DFT results

At the RPBE//r2SCAN+rVV10 level, the ligand transfer F* + SiHCl(CH3)2 → Cl* + SiHF(CH3)2, which hands Cl to the added Al atom (originally bonded to 5 F) on defective α-AlF3(01-12) surface with one AlF3 added as an ad-unit (surface area of 1.92 nm² per cell) (remark: not checked against measurements) shows an energy of the most stable bound configuration located relative to reactants at infinite separation of -0.57 eV and an energy of the separated products relative to the most strongly bound state found of 0.54 eV. At the ωB97M-V//r2SCAN+rVV10 level, the ligand transfer F* + AlH(CH3)2 → H* + AlF(CH3)2, which hands H to a top Al atom (originally bonded to 2 O and 2 F) on amorphous Al2O3 with 7.2 F per nm² (1.11 nm² cell) (remark: not checked against measurements; one patch of a glass that a learned potential made; the surface is metastable, as it has a lower form) shows an energy of the most stable bound configuration located relative to reactants at infinite separation of -2.35 eV and an energy of the separated products relative to the most strongly bound state found of 2.18 eV. According to RPBE//r2SCAN+rVV10, the ligand transfer F* + AlCl(CH3)2 → Cl* + AlF(CH3)2, which hands Cl to the added Zr atom (originally bonded to 6 F; already with 1 Cl in place of as many F) on β-ZrF4(100) plus one ZrF4 formula unit (surface area of 1.54 nm² per cell) (remark: not checked against measurements) has an energy of the most stable bound configuration located relative to reactants at infinite separation of -0.29 eV and an energy of the separated products relative to the most strongly bound state found of 0.67 eV. At the RPBE//r2SCAN+rVV10 level, the ligand transfer F* + Ga(CH3)3 → CH3* + GaF(CH3)2, which hands CH3 to a top Ga atom (originally bonded to 5 F) on fivefold site of GaF3(01-12) (surface area of 2.01 nm² per cell) (remark: not checked against measurements) shows an energy of the most stable bound configuration located relative to reactants at infinite separation of -1.24 eV and an energy of the separated products relative to the most strongly bound state found of 1.47 eV. According to RPBE//r2SCAN+rVV10, the ligand transfer F* + SiCl4 → Cl* + SiFCl3, which hands Cl to a top In atom (originally bonded to 6 F) on InF3(01-12) (surface area of 1.17 nm² per cell) (remark: not checked against measurements) has an energy of the most stable bound configuration located relative to reactants at infinite separation of -0.43 eV and an energy of the separated products relative to the most strongly bound state found of -0.24 eV. At the r2SCAN+rVV10 level, the ligand transfer F* + Zn(CH3)2 → CH3* + ZnF(CH3), which hands CH3 to a top Al atom (originally bonded to 4 F and 2 O) on amorphous AlOF (surface area of 1.39 nm² per cell) (remark: not checked against measurements; one site of one small amorphous model; the starting site has a lower form) shows an energy of the most stable bound configuration located relative to reactants at infinite separation of -1.01 eV and an energy of the separated products relative to the most strongly bound state found of 2.19 eV. At the HSE06-D3(BJ)//r2SCAN+rVV10 level, the ligand transfer F* + AlCl(CH3)2 → Cl* + AlF(CH3)2, which hands Cl to a top Sc atom (originally bonded to 5 F) on fivefold site of ScF3(100) (surface area of 1.62 nm² per cell) (remark: not checked against measurements) shows an energy of the most stable bound configuration located relative to reactants at infinite separation of -2.65 eV and an energy of the separated products relative to the most strongly bound state found of 2.55 eV. According to r2SCAN+rVV10, the ligand transfer F* + AlCl3 → Cl* + AlFCl2, which hands Cl to a top Mg atom (originally bonded to 5 F) on MgF2(110) (1.58 nm² cell) (remark: not checked against measurements) has an energy of the most stable bound configuration located relative to reactants at infinite separation of -2.74 eV. At the ωB97M-V//r2SCAN+rVV10 level, the ligand transfer F* + BCl3 → Cl* + BFCl2, which hands Cl to a top Ga atom (originally bonded to 3 F and 2 O) on fluorinated (010)-oriented beta-phase Ga2O3, fluorine areal density 11.6×10¹⁴ cm⁻² (surface area of 1.37 nm² per cell) (remark: not checked against measurements; the surface is metastable, as it has a lower form) shows an energy of the most stable bound configuration located relative to reactants at infinite separation of -1.95 eV. According to ωB97M-V//r2SCAN+rVV10, the ligand transfer F* + AlCl3 → Cl* + AlFCl2, which hands Cl to a top Hf atom (originally bonded to 6 F) on HfF4(100) (surface area of 1.52 nm² per cell) (remark: not checked against measurements) has an energy of the most stable bound configuration located relative to reactants at infinite separation of -2.18 eV and an energy of the separated products relative to the most strongly bound state found of 2.18 eV. At the r2SCAN+rVV10 level, the ligand transfer F* + In(CH3)3 → CH3* + InF(CH3)2, which hands CH3 to a top Hf atom (originally bonded to 5 F and 3 O) on fluorinated monoclinic HfO2(-111), with 18.3 F per nm² (1.31 nm² cell) (remark: not checked against measurements; the starting site has a lower form; the surface is metastable, as it has a lower form) shows an energy of the most stable bound configuration located relative to reactants at infinite separation of -1.52 eV and an energy of the separated products relative to the most strongly bound state found of 2.54 eV. According to RPBE//r2SCAN+rVV10, the ligand transfer F* + Al(CH3)3 → CH3* + AlF(CH3)2, which hands CH3 to a top Zn atom (originally bonded to 4 F and 1 O) on fluorinated wurtzite ZnO(10-10), with 11.9 F per nm² (1.34 nm² cell) (remark: not checked against measurements; the surface is metastable, as it has a lower form) has an energy of the most stable bound configuration located relative to reactants at infinite separation of -1.48 eV and an energy of the separated products relative to the most strongly bound state found of 1.12 eV. At the RPBE//r2SCAN+rVV10 level, the ligand transfer F* + BBr3 → Br* + BFBr2, which hands Br to a top La atom (originally bonded to 9 F) on LaF3(0001) (1.33 nm² cell) (remark: not checked against measurements) shows an energy of the most stable bound configuration located relative to reactants at infinite separation of -0.77 eV and an energy of the separated products relative to the most strongly bound state found of 0.19 eV.